DFT results

MACE-MPA-0 (machine-learned potential) run on SrIrRhO6 in P312 finished: bulk modulus K = 80 GPa
DFT (PBEsol) run on orthorhombic ordered Ba0.5Ca0.5F2 in Cmc21, #36 finished: bulk modulus K = 47 GPa
MACE-MPA-0 (machine-learned potential) run on trigonal RbCu3OSe in P3m1, #156 finished: bulk modulus K = 22 GPa
PET-OMat-S+D3(BJ) (machine-learned potential) run on trigonal MgCdZn2S4 in P3m1, #156 finished: bulk modulus K = 66 GPa
DFT (PBEsol) run on monoclinic K2HfF4Cl2 in C2/m, #12 finished: bulk modulus K = 17 GPa
DFT (PBEsol) run on orthorhombic La2Co3AgSi4 in C222, #21 finished: bulk modulus K = 125 GPa
DFT-LDA run on Ta2MoPd in Fm-3m finished: bulk modulus K = 249 GPa
HSE06 hybrid DFT run on orthorhombic In3AlN3Sb in Pmm2, #25 finished: bulk modulus K = 107 GPa